Simulation summary

- WTaS2Se2 (P3m1), S_W (q = 0) center, 24 atoms per supercell: DFT (LDA) DOS within ~0.4 eV of E_F 0.527 states/eV per atom
- TiTa2O6 (P42/mnm), V_Ta (q = 0) center, 36-atom simulation cell, with respect to the elemental phases: MACE-MPA-0 (machine-learned potential) E_form 0.41 eV